First-principles data

crystal & space group & theory & remark & maximum magnetic moment on an individual atom [Bohr magnetons] & magnetization [T] \\
\hline
Bi2ZnFeTe5 & P-3m1 & HSE06+D3 & the magnetic order is undecided & 3.54 & 0.18 \\